First-principles data

Task: estimate the transition-state theory on optB88-vdW//r2SCAN+rVV10 (no better than guessing on published processes) result for the initial uptake of MoF6 after the inhibitor 3-hexyne (100 Pa; a layer with a one-molecule gap in each cell wherever it stays) on bare W(110) versus amorphous Si₃N₄ with surface densities of 4.3 nm⁻² NH₂ and 4.3 nm⁻² NH (precursor at 10 Pa) (remark: r2SCAN+rVV10 missed its lab check on sticking probabilities; first steps on ideal surfaces, not a film's selectivity; one patch of a glass that a learned potential made; the slab has a lower form; this approach missed its lab check on selectivity; uptake on W(110) may be too high).
Answer: log10 of the uptake rate ratio of W(110) to Si₃N₄ at 250 °C 0.5 and log10 of the uptake rate ratio of W(110) to Si₃N₄ at 400 °C 1.8